First-principles data

Crystal, Space group, System, Theory, Result
ordered Ge0.5Si0.5O2(010) slab, "Cmmm, No. 65", 6.2 Å film, vdW-DF-cx, ionization energy 8.0 eV
ScCl3, "R-3, No. 148", "Zr_Sc, 25% Zr", PBE+D3(BJ), net magnetic moment of the simulation cell (spin only) 1 μ_B; maximum site-projected spin moment 0.458 μ_B
Si3As4, "P-43m, No. 215", -, RPBE, calculated Eg 0.5 eV
Ca3GeO, "Imma, No. 74", -, DFT-PBEsol, heat of formation -1.6 eV per atom
skippenite (Bi2Se2Te), "R-3m, No. 166", "freestanding sheet, 3 layers", PET-OMat-S+D3(BJ) (machine-learned potential), cleavage energy 0.4 J/m2
GeBiSb3Se7, "P3m1, No. 156", "Ti_Sb (site 2 of 3), 1 in 12", rVV10, substitutional energy -1.5 eV
ordered MgBr0.5Cl1.5, "C2/m, No. 12", "freestanding sheet, 2 layers", hybrid DFT (HSE06), ionization energy 8.7 eV
InSc2BN4, "Cm, No. 8", -, DFT-PBEsol, heat of formation -0.9 eV per atom
SnGePCl, "Pmn2_1, No. 31", "freestanding sheet, 1 layer", rev-vdW-DF2, heat of formation -0.3 eV per atom
α-Ta2C(10-10) slab, "P-3m1, No. 164", 13.4 Å film, DFT (r2SCAN), work function φ 3.7 eV
ordered Cs0.5Li0.5Cl, "P4/nmm, No. 129", -, DFT-PBE, elastic modulus C44 5.10 GPa; Voigt-Reuss-Hill Poisson ratio ν_VRH 0.321
Na2PtC2, P-3m1, "neutral C vacancy, 30-atom cell", DFT-PBE, net magnetic moment of the simulation cell (spin only) 2 μ_B; maximum site-projected spin moment 0.544 μ_B
alpha-Ga, -, -, DFT-PBEsol, density of states within about 0.4 eV of the Fermi energy 0.220 states/eV per atom
ordered Li0.8Na0.2F, "I4/mmm, No. 139", "Cd_Li (site 1 of 2), 1 in 20", DFT-PBEsol, substitutional energy 5.5 eV
Si2CGe(11-20) slab, "R3m, No. 160", 3.4 Å film, DFT-PBE, electron affinity (EA) 4.2 eV
AlSb, -, "(110) film, about 9 Å thick, with P for the outermost Sb", DFT (r2SCAN), electron affinity (EA) 4.2 eV